First-principles data

The Mg_In–Sn_In complex in InP (charge state 0) was studied in r2SCAN (remark: such values missed their lab check, which had only other elements; one k-point can split like atoms by about 0.3 eV), where its P 2p XPS binding energy shift from the pristine host (initial-state approximation, one atom 1.4 Å away from the defect center) equals -0.01 eV, its initial-state P 2p core-level binding energy shift relative to the pristine crystal, averaged over 2 atoms at 3.3 Å from the defect center (lower value of 2 inequivalent site types at that distance) equals -0.47 eV, its average initial-state P 2p core-level shift (CLS, binding-energy scale) from pristine bulk for 2 atoms in the shell 3.3 Å from the defect center, higher in value of the shell's 2 environments equals 0.38 eV, its initial-state chemical shift of the In 3d binding energy with respect to the defect-free host, averaged over 4 atoms located 3.6 Å from the center of the defect equals 0.03 eV, its initial-state P 2p core-level binding-energy shift relative to the perfect crystal (single atom 4.4 Å from the defect center, lower value of the 2 inequivalent sites at that distance) equals -0.50 eV and its initial-state P 2p core-level shift (CLS, binding-energy scale) from pristine bulk for one atom in the shell 4.4 Å from the defect center, higher in value of the shell's 2 site classes equals 0.41 eV.